DFT results

formula, case, method, remark, bond length d(Ta-H) [Å], shortest Ta-Ta bond distance [Å], longest Ta–Ta bond [Å], d(Ta–N_ads) [Å]
clean Ta(110) surface, "surface Ta atom (bonded to H and 10 Ta, and to N of the adsorbate; 0.1 Å above the adsorbate-free surface's top heavy atom) beside the adsorbed product of the step NH2* → NH* + H* (earlier: NH2 is adsorbed alone), adsorption density 0.81 nm⁻²", r2SCAN+rVV10, the product may have lower forms, 2.05, 2.81, 3.31, 2.51